Calculated properties

| formula | symmetry | functional | density [g/cc] | formation energy ΔE_cp relative to the most competing phases [meV per atom] |
|---|---|---|---|---|
| Al3 Bi1 Cr4 Mg4 S16 | P2/m | HSE06 hybrid DFT | 3.36 | 32 |